Computed values

formula & space group & system & method & remark & result \\
\hline
gaseous VO2Cl & - & name: chlorodioxovanadium & binary-encounter-Bethe (BEB) theory on Hartree-Fock orbitals with an ωB97M-V threshold & not checked against measurements; its ionization threshold is unsure; Hartree-Fock's electronic state may differ from DFT's & maximum total electron-impact ionization cross section 8.30 Å²; electron energy at the peak of the ionisation cross section 89 eV \\
Si$_{0.5}$Ge$_{0.5}$(100)-2×1 surface with one hydrogen atom bonded to each end of every dimer & - & reaction AsH3 → AsH2* + H* (opening one of the surface's Si-Ge bonds), 1.22 nm² supercell, gas pressure 10 Pa & transition-state theory on optB88-vdW//r²SCAN+rVV10 & r2SCAN+rVV10 missed its lab check on sticking probabilities; one random arrangement of the alloy & lg(k/s⁻¹) for the reaction starting from the adsorbed state, 250 °C -5.0 \\
first transition state (TS1) for OH⁻ attack on Si(OH)$_3$-OSiH$_3$ (a cluster representing SiO$_2$) leading to Si–O bond rupture in water & - & 1 further explicit water, etchant at 1 mol/L, associative path; at this point: Si-O forms and H transfer & B3LYP-D4/C-PCM & - & length of the Si–O bond to the leaving group 1.672 Å; magnitude of the imaginary wavenumber 208 cm^-1; length of the forming Si–O bond 2.368 Å; forming bond–leaving group bond angle 175 ° \\
amorphous Si2N2O & - & one H2O molecule, at one cell's bottleneck, in a ring of 6 Si, 3 N and 3 O atoms, centred 1.4 Å from the nearest atom of the undisturbed glass, closest contact H to O 1.47 Å & transition-state theory on r²SCAN+rVV10 & not checked against measurements; a learned potential made the glass; may hold only below about 10^2 Pa; for the intact gas, which may also react with the glass; uncertain by an order of magnitude or more; a real film may be far more permeable & log₁₀ gas permeability in mol·m/(m²·s·Pa), that cell, dilute limit, 25 °C -92.5 \\
gaseous Zn(tBu)⁻ & - & singlet, anion of: (tert-butyl)zinc & ωB97X-D3(BJ) & - & Hirshfeld charge on Zn -0.38 e; q$_{Hirshfeld}$(tBu) -0.62 e \\
Be-doped rutile TiO$_2$ (1 Be on Ti sites and 1 on interstitial sites per 16 f.u.) & - & most stable configuration found, fully relaxed, C2/m symmetry, ideal rutile axes, a ≤ b & DFT (LDA) & the same calculation in r2SCAN+rVV10 missed its lab check; the rutile cell is partly reconstructed; the rutile cell can't hold a distortion that may lower it; undoped rutile TiO2 comes out much too soft & soft-mode frequency along the a axis 179 cm^-1; frequency of the b-polarised soft phonon 140 cm^-1; frequency of the c-polarised soft phonon 99 cm^-1; soft-mode fraction of the ionic dielectric constant along a 0.41; fractional soft-mode contribution to ε$_{ion}$ along b 0.67; soft-mode dielectric strength normalised to the sum over all polar phonons (E ∥ c) 0.18 \\
decomposition of surface-bound CF$_3$C(O)CO to surface-bound CC(CF$_3$)O and oxygen adatom on Rh(211) & - & - & optB88-vdW//rev-vdW-DF2 & the same calculation in rev-vdW-DF2 missed its lab check & E$_a$ from the adsorbed reactant 0.74 eV \\
cubic gold dialuminide & No. 225 & interstitial C ($\mathrm{C_{i}}$) diffusion, CH$_4$ and H$_2$ partial pressures of 1 bar each, dilute-solution approximation, compound formation neglected & r²SCAN+rVV10 + harmonic transition-state theory on rescaled r²SCAN geometries and vibrations & not checked against measurements & log10 permeability in atoms/(m·s) at 100 °C -37.9; log10 permeability in atoms/(m·s) at 400 °C -8.2; log10 permeability in atoms/(m·s) at 800 °C 5.8 \\
Zr at the coincidence interface of Cu(111) with two sheets of graphene & - & interfacial area of 0.66 nm² per solute, 12:13 surface-cell matching, rotated 16.1°, strains of -1.5% and -1.5% applied to the graphene & RPBE+D4 & the same calculation in r2SCAN missed its lab check; an idealized interface, with no sites tried inside the graphene & Rice-Wang change in cleavage work per impurity atom (negative when embrittling), impurity left on the Cu side of the cleaved interface 0.21 eV \\
BN & F-43m & As on N's site, charge +2, no free-carrier scattering, 1e20 defects/cm³ & HSE06 (partly with r²SCAN force constants) + T-matrix and Boltzmann transport & the same calculation in r2SCAN missed its lab check on dopants that give free carriers; rough, as its electronic state depends on the k-points; the force constants are rough & phonon thermal conductivity at 300 K with the defect's mass mismatch but unchanged force constants 371 W/(m K) \\
gas-phase dissociative electron attachment e⁻ + Ru(allyl)Br(CO) → Ru(allyl)Br⁻ + CO & - & - & ωB97M-V//ωB97X-D3(BJ) & not checked against measurements; far from the other functionals & thermodynamic threshold (T = 0 K) -0.03 eV \\
gas-phase reaction PH2(NEtMe) → PH2(NHMe) + C2H4 & - & - & PBE0-D3(BJ) & not checked against measurements & enthalpy of reaction at 298 K 90.8 kJ mol⁻¹; entropy change of the reaction at 298 K and 1 bar 162 J/(mol K) \\
bare W(110) & - & HfCl4 adsorbed on a full inhibitor layer of 2,2,6,6-tetramethyl-3,5-heptanedione (enol) (bound by Hthd → C11H19O2* + ½ H2; 1.3 per nm²), less one molecule per cell,, 1.48 nm² cell & r²SCAN+rVV10 & not checked against measurements & molecular adsorption energy (negative if bound) -3.28 eV \\
amorphous In-Ga-Zn oxide (In:Ga:Zn = 5:1:6) & - & O atom (bonded to 3 In and 1 Zn; 3.69 Å from the defect) at an O vacancy (charge 0; the missing O was bonded to 2 In, 1 Ga and 1 Zn; nearest metals Ga at 1.6 Å, In at 1.8 Å, Zn at 2.3 Å, In at 2.7 Å and In at 3.5 Å) & LAK on r²SCAN geometries & such values missed their lab check; a learned potential made the glass & ¹⁷O quadrupole coupling constant (C_Q) 2.34 MHz \\
amorphous In-Ga-Zn-O (In:Ga:Zn = 1:1:2) & - & Zn atom (bonded to 4 O; 3.22 Å from the defect) at an O vacancy holding one H (charge -1; as H on metal; the missing O was bonded to 1 In, 1 Ga and 2 Zn; nearest metals In at 1.7 Å, In at 2.1 Å, Zn at 2.2 Å, Ga at 2.7 Å and Zn at 3.2 Å) & LAK on r²SCAN geometries & such values missed their lab check; a learned potential made the glass; metals trap two of the electrons, and in HSE06 such forms are almost never as stable as charge +1; includes a lasting rearrangement of the glass & ⁶⁷Zn NQCC (C_Q) 14.1 MHz \\
single gas-phase pair of neutral Ar and Ba atoms & - & positive sign corresponds to δ+ on Ba, lowest electronic state obtained & scalar-relativistic r²SCAN & - & dipole moment function μ(R) at R = 1.2 Å 2.61 D; dipole moment function μ(R) at R = 1.3 Å 0.42 D; dipole moment function μ(R) at R = 1.4 Å -1.69 D; dipole moment function μ(R) at R = 1.5 Å -1.16 D; dipole moment function μ(R) at R = 1.6 Å -0.82 D; dipole moment function μ(R) at R = 1.8 Å -0.08 D \\
the gas-phase reaction SnMe(OMe)3 → SnMe(OMe)2 + OMe & - & - & PBE0-D3(BJ) & not checked against measurements & BDE at 298 K 299.4 kJ mol⁻¹; entropy change of the reaction at 298 K and 1 bar 190 J/(mol K) \\
cubic nickel disilicide & No. 225 & C-on-Si substitution & RPBE + defect scattering theory & not checked against measurements; the real crystal may never be dilute in its defects & residual resistivity per atomic percent in the dilute limit 5.22 μΩ cm per at.% \\
(001) SrO/BaO superlattice in the rock-salt structure & - & alternating 2 and 1 cation layers, zero stress, space group I4/mmm, pseudocubic axes with a ≤ b & DFT (LDA) & the same calculation in PBEsol on the r2SCAN+rVV10 structure missed its lab check & aa component of the electronic dielectric tensor 4.03; clamped-ion permittivity along the b axis 4.03; optical permittivity ε$_∞$ along c 4.02 \\
N_Si + H near the Al$_2$O$_3$/Si(001) interface & - & top interface Al$_2$O$_3$/Si(001), no. 1, 3.5 Å on the Si side & hybrid DFT (HSE06) & one site in one model; this method missed its lab check & one third of the trace of the 29Si hyperfine tensor A, atom with the most spin, charge state +1 -96.6 MHz \\
reaction of adsorbed MoOCl$_3$ with adsorbed BH$_2$ to form adsorbed MoOCl$_2$ and BH$_2$Cl on Mo(110) & - & - & optB88-vdW//rev-vdW-DF2 & this method puts whole depositions too far uphill & energy change of the surface reaction, each species adsorbed on its own 0.52 eV \\
Ba-substituted polar orthorhombic ZrO$_2$ with Ba on 6.25% of cation sites and 3.12% of the O sites vacant to compensate it & - & biaxially strained (-2%) (001) film, one Zr$_{30}$Ba$_2$O$_{62}$ special quasi-random supercell, monodomain state, direction 1 the long axis and direction 3 the polar axis, with P measured from fluorite & DFT-PBEsol & not checked against measurements; functionals disagree widely & piezoelectric tensor component e$_{33}$ -1.09 C m⁻² \\
splitting of chemisorbed SiF$_3$ into adsorbed SiF$_2$ and a fluorine adatom on Si-terminated C54-type TiSi$_2$(111) & - & - & harmonic transition-state theory on RPBE//rev-vdW-DF2 & - & 200 °C forward rate constant, log10(k/s⁻¹) 8.4; 300 °C forward rate constant, log10(k/s⁻¹) 9.1; 400 °C forward rate constant, log10(k/s⁻¹) 9.6; log10 of the reverse rate coefficient in s⁻¹ per surface site at 300 °C, for unit coverages of the reacting species 12.1 \\
amorphous In-Ga-Zn-O (In:Ga:Zn = 1:3:6) & - & Zn atom (bonded to 4 O; to 5 O without the defect; 3.03 Å from the defect) at an O vacancy (charge +2; the missing O was bonded to 1 In and 3 Zn; nearest metals Zn at 2.2 Å, In at 2.4 Å, Zn at 2.8 Å, Ga at 3.0 Å and Zn at 3.0 Å) & LAK on r²SCAN geometries & such values missed their lab check; a learned potential made the glass & ⁶⁷Zn NQCC (C_Q) 28.6 MHz \\
Al adatom on Al-terminated Cmmm Al2Ti(001) & - & unreconstructed, most stable termination, a < b & DFT (r2SCAN) & this method missed its lab check on pure metals' adatoms; this ideal face wouldn't be stable in equilibrium & E$_{m∥}$, migration barrier in the [100] direction 0.61 eV; E$_m$ along [100] (from the lowest metastable state on the path) 0.13 eV; migration barrier across [100] 1.08 eV \\
Ge–Si scission in SiGe by F⁻(aq) with NH$_4$⁺(aq) (cluster model: Ge(SiH$_3$)(OH)$_2$-SiH$_3$) & - & 3 extra explicit H2O, [preassociated etchant] = 1 M, associative mechanism & ωB97M-V/C-PCM//B3LYP-D4 & this method missed its lab check; the change with temperature is unreliable; ωB97M-V's barriers for Ge and SiGe are far above those from measured etch rates & log10 of the reaction rate per bond in 1/s from the Eyring equation at 80 °C with the preassociated etchant complex at 1 M -7.9 \\
pristine (001) facet of monoclinic-phase WO$_3$ & - & ordered monolayer of the thiol C4H10S (R-SH → RS* + H*, R = butyl, H* on a surface anion), molecular coverage 1.84 nm⁻², 1 per periodic cell & rev-vdW-DF2 & this kind of calculation missed its lab check; such changes were mostly too negative; protons moved, so the layer isn't quite the equation's product & ΔWF upon coating (vacuum-level offset, band bending not included) -1.34 eV \\
2×1 reconstruction of Si(100) saturated with one Cl per dimer atom, compared against amorphous SiO$_2$ carrying 4.1 OH per nm² & - & initial uptake of BCl3 with no inhibitor, precursor supplied at 10 Pa & transition-state theory on optB88-vdW//r²SCAN+rVV10 (no better than guessing on published processes) & r2SCAN+rVV10 missed its lab check on sticking probabilities; first steps on ideal surfaces, not a film's selectivity; one patch of a glass that a learned potential made; the limits are for a further step that takes 1 s or no time; the slab has a lower form; this approach missed its lab check on selectivity & log10 relative uptake rate (Cl-terminated Si vs. SiO$_2$, 400 °C, lower limit) -27.5; log10 relative uptake rate (Cl-terminated Si vs. SiO$_2$, 500 °C, lower limit) -25.5; log10 relative uptake rate (Cl-terminated Si vs. SiO$_2$, 600 °C, lower limit) -24.0; log10 uptake rate ratio (Cl-terminated Si/SiO$_2$, 400 °C, upper bound) -22.6; log10 uptake rate ratio (Cl-terminated Si/SiO$_2$, 500 °C, upper bound) -19.8; log10 uptake rate ratio (Cl-terminated Si/SiO$_2$, 600 °C, upper bound) -17.6 \\
interstitial H in the near-interface region of a pseudomorphic Al$_{0.5}$Ga$_{0.5}$N/GaN(0001) heterostructure & - & in the GaN layer, 5.3 Å from its Ga-polar (0001) boundary with Al$_{0.5}$Ga$_{0.5}$N (interface 1), +1 state bonded to 1 N, -1 state to 3 Ga & TASK & one site in one model; one charge is only metastable; the same calculation in HSE06 missed its lab check & E$_t$ − E$_v$ (+1/0), GaN 3.47 eV \\
aqueous oxidation of the Ge-H bond of GeH(GeH3)2-H (a cluster model of germanium) by H2O2 with HF & - & concerted oxidation pathway, 3 extra explicit waters, 1 mol L⁻¹ pre-associated etchant & ωB97M-V/C-PCM//B3LYP-D4 & this method missed its lab check; B3LYP-D4 and ωB97M-V disagree, so the saddle may be misplaced; probably too high, as this functional overestimates saddles with a long O-O bond; ωB97M-V's barriers for Ge and SiGe are far above those from measured etch rates & effective activation Gibbs energy at 25 °C (maximum rise above the lowest preceding minimum, reactants included) 163.3 kJ mol⁻¹; log10 of the reaction rate per bond in 1/s from the Eyring equation at 25 °C with the preassociated etchant complex at 1 M -15.8 \\
ligand redistribution GeCl$_4$(g) + SiH$_3$N(CH$_3$)$_2$(g) → GeCl$_3$N(CH$_3$)$_2$(g) + SiH$_3$Cl(g) & - & - & transition-state theory with Eckart tunneling on ωB97M-V//ωB97X-D3(BJ) & not checked against measurements; part of the path wasn't followed, so the barrier may be higher & common logarithm of the limiting high-pressure reaction probability per collision at 100 °C -14.3; common logarithm of the limiting high-pressure reaction probability per collision at 200 °C -12.6; common logarithm of the limiting high-pressure reaction probability per collision at 300 °C -11.6; common logarithm of the limiting high-pressure reaction probability per collision at 400 °C -10.8 \\
amorphous In-Ga-Zn-O (In:Ga:Zn = 1:3:2) & - & In atom (neighbours O at 2.09, 2.10, 2.22, 2.42 and 2.47 Å; nearest metal Zn at 3.14 Å; 2.26 Å from the defect) with the most spin in its sphere at an O vacancy (charge +1; the missing O was bonded to 1 In, 1 Ga and 1 Zn; nearest metals In at 2.3 Å, Zn at 2.3 Å, Ga at 2.6 Å, Zn at 3.2 Å and Ga at 3.6 Å) & HSE06 on r²SCAN geometries & a learned potential made the glass; it may ionize in a larger cell; this form is never the stable one in HSE06 & local s spin magnetization inside the PAW sphere 0.091 electrons; p spin population ρ$_p$ inside the atom's PAW sphere 0.051 electrons; n$_d$↑ − n$_d$↓ in the atom's PAW sphere 0.015 electrons \\